Simulation summary

compound & symmetry & theory & remark & magnetization M [Bohr magnetons per atom] \\
\hline
cadmium metatantalate & Pnma & DFT-r2SCAN & - & 0.00 \\
Ag5Te4 & Pmm2 & DFT-r2SCAN & - & 0.00 \\
LiAgGaAlO4 & Pc & r2SCAN+rVV10 & - & 0.00 \\
gillespite I (BaFeSi4O10) & - & r2SCAN+U & the magnetic order is undecided & 0.25 \\
Ba2YbSc2S6 & C2/c & DFT-r2SCAN & - & 0.00 \\
ScSbO3 & Pnma & DFT-r2SCAN & - & 0.00 \\
CaDyLuTa2WN6 & C2221 & DFT-r2SCAN & 4f moments left out & 0.00 \\
lanthanum metaborate & R3 & DFT-HSE06 & - & 0.00 \\
SnBi6Sb2Se & R3m & r2SCAN+rVV10 & - & 0.00 \\
bismuth tungstate & Pbcn & DFT-r2SCAN & - & 0.00 \\
Y2CS & R-3m & DFT-HSE06 & - & 0.00 \\
Hf5Ge3B & P63/mcm & DFT-r2SCAN & - & 0.00 \\
Zr4MoTc7 & P-3m1 & DFT-PBEsol & - & 0.00 \\
CdBe5Se6 & P-4m2 & DFT-HSE06 & - & 0.00 \\